First-principles data

barium metatantalate (BaTa2O6) in C2/m
functional: r²SCAN+D3(BJ)
mean electron effective mass: 1.11 electron masses